Computed values

1. CdIn2GeO6 (space group P-6m2): LDA near-Fermi-level density of states (DOS, window half-width ≈ 0.2 eV) 0.088 states/eV per atom
2. nickel trialuminide (space group #166): LAK near-Fermi-level density of states (DOS, window half-width ≈ 0.2 eV) 0.251 states/eV per atom, average band velocity magnitude at EF 7.539 10⁵ m/s
3. RuMo2Si6 (space group P-3m1), at 3 GPa: PBEsol near-Fermi-level density of states (DOS, window half-width ≈ 0.2 eV) 0.531 states/eV per atom
4. MnNbZr (space group #74), +1.6% uniaxial strain along [001]: PBE near-Fermi-level density of states (DOS, window half-width ≈ 0.2 eV) 0.869 states/eV per atom, spin polarization around the Fermi energy 13.69 %, largest on-site spin moment 0.457 Bohr magnetons, strain-induced change in total energy 1.396 meV per atom, uniaxial tensile stress (negative in compression) 1.663 GPa
5. SnInAu4 (space group #146): PBE+D3(BJ) near-Fermi-level density of states (DOS, window half-width ≈ 0.2 eV) 0.291 states/eV per atom
6. Nb2AsP (space group #44), +3% uniaxial strain along [010], other dimensions held: PBE near-Fermi-level density of states (DOS, window half-width ≈ 0.2 eV) 0.179 states/eV per atom
7. rock-salt vanadium monocarbide (space group #225): PBEsol near-Fermi-level density of states (DOS, window half-width ≈ 0.2 eV) 0.551 states/eV per atom, average band velocity magnitude at EF 4.747 10⁵ m/s
8. AgMo (space group #65), -2.4% biaxial strain in the (100) plane, other dimensions held: PBEsol near-Fermi-level density of states (DOS, window half-width ≈ 0.2 eV) 0.617 states/eV per atom, average band velocity magnitude at EF 6.278 10⁵ m/s, strain-induced change in total energy 24.26 meV per atom, avg. in-plane stress (+ = tension) -10.61 GPa
9. HgPt5P (space group #123): PBE near-Fermi-level density of states (DOS, window half-width ≈ 0.2 eV) 0.452 states/eV per atom
10. ZrNb2N3 (space group P-3m1): PBE near-Fermi-level density of states (DOS, window half-width ≈ 0.2 eV) 0.423 states/eV per atom
11. CuSiO3 (space group Pmn21): PBE near-Fermi-level density of states (DOS, window half-width ≈ 0.2 eV) 0.367 states/eV per atom
12. CdAg3 (space group #194): TPSS (remark: doubtful) near-Fermi-level density of states (DOS, window half-width ≈ 0.2 eV) 0.217 states/eV per atom
13. FeZrSr2O6 (space group #225): PBEsol near-Fermi-level density of states (DOS, window half-width ≈ 0.2 eV) 0.364 states/eV per atom, spin polarization around the Fermi energy -100 %, largest on-site spin moment 1.669 Bohr magnetons
14. Al5WTi2 (space group #25): PBE near-Fermi-level density of states (DOS, window half-width ≈ 0.2 eV) 0.575 states/eV per atom
15. AlCuRuNi (space group #216): PBE near-Fermi-level density of states (DOS, window half-width ≈ 0.2 eV) 1.159 states/eV per atom, average band velocity magnitude at EF 1.939 10⁵ m/s, spin polarization around the Fermi energy -61.01 %, largest on-site spin moment 0.564 Bohr magnetons
16. D022-TiGa3 (space group I4/mmm), +1.6% biaxial strain in the (100) plane, other dimensions held: PBE near-Fermi-level density of states (DOS, window half-width ≈ 0.2 eV) 0.358 states/eV per atom, average band velocity magnitude at EF 5.556 10⁵ m/s, strain-induced change in total energy 5.582 meV per atom, avg. in-plane stress (+ = tension) 3.295 GPa
17. Ti2VGeSi5 (space group #107), on the lattice of VW2GeSi5: PBE near-Fermi-level density of states (DOS, window half-width ≈ 0.2 eV) 0.652 states/eV per atom
18. fluorite-type LuH2 (space group Fm-3m), -1% biaxial strain in the (111) plane: PBEsol near-Fermi-level density of states (DOS, window half-width ≈ 0.2 eV) 0.190 states/eV per atom, average band velocity magnitude at EF 7.234 10⁵ m/s, strain-induced change in total energy 1.693 meV per atom, avg. in-plane stress (+ = tension) -2.406 GPa
19. Mn4Te3Se (space group #221), on the lattice of Ca4Te3Se: PBE near-Fermi-level density of states (DOS, window half-width ≈ 0.2 eV) 0.165 states/eV per atom, spin polarization around the Fermi energy 77.42 %, largest on-site spin moment 4.454 Bohr magnetons
20. VSrP2 (space group #139): TPSS near-Fermi-level density of states (DOS, window half-width ≈ 0.2 eV) 0.580 states/eV per atom
21. gray antimony (Sb), +1.5% biaxial strain in the (11-20) plane: PBEsol (remark: doubtful: the k-mesh, or the interpolation on it, may be too coarse) near-Fermi-level density of states (DOS, window half-width ≈ 0.2 eV) 0.075 states/eV per atom
22. PtCo5Ti4 (space group #123), +2% biaxial strain in the (001) plane: PBE near-Fermi-level density of states (DOS, window half-width ≈ 0.2 eV) 1.004 states/eV per atom, avg. in-plane stress (+ = tension) 5.794 GPa
23. AlInSb2 (space group #166): WC near-Fermi-level density of states (DOS, window half-width ≈ 0.2 eV) 0.608 states/eV per atom, average band velocity magnitude at EF 7.560 10⁵ m/s
24. GaNaSSe, two-dimensional structure, on the lattice of InGaSSe: PBEsol near-Fermi-level density of states (DOS, window half-width ≈ 0.2 eV) 1.376 states/eV per atom
25. SnPdAuIn (space group #216): r2SCAN near-Fermi-level density of states (DOS, window half-width ≈ 0.2 eV) 0.510 states/eV per atom, average band velocity magnitude at EF 7.652 10⁵ m/s
26. Ru3MoTi2 (space group #123): RPBE near-Fermi-level density of states (DOS, window half-width ≈ 0.2 eV) 0.633 states/eV per atom
27. SnAu2In (space group #216): PBE near-Fermi-level density of states (DOS, window half-width ≈ 0.2 eV) 0.481 states/eV per atom, average band velocity magnitude at EF 11.10 10⁵ m/s
28. Pt2S2SeTe (space group #156): WC near-Fermi-level density of states (DOS, window half-width ≈ 0.2 eV) 0.611 states/eV per atom
29. TaHf3 (space group #25): r2SCAN near-Fermi-level density of states (DOS, window half-width ≈ 0.2 eV) 0.996 states/eV per atom, average band velocity magnitude at EF 3.257 10⁵ m/s
30. AlCuAsI, two-dimensional structure, +4.8% biaxial strain in its plane: PBEsol near-Fermi-level density of states (DOS, window half-width ≈ 0.2 eV) 0.573 states/eV per atom
31. Ni4SiGe3 (space group #6), +2% uniaxial strain along [010], other dimensions held: r2SCAN near-Fermi-level density of states (DOS, window half-width ≈ 0.2 eV) 0.273 states/eV per atom, strain-induced change in total energy 3.345 meV per atom, uniaxial tensile stress (negative in compression) 4.115 GPa
32. MoTiN2 (space group #164): r2SCAN (remark: doubtful) near-Fermi-level density of states (DOS, window half-width ≈ 0.2 eV) 0.294 states/eV per atom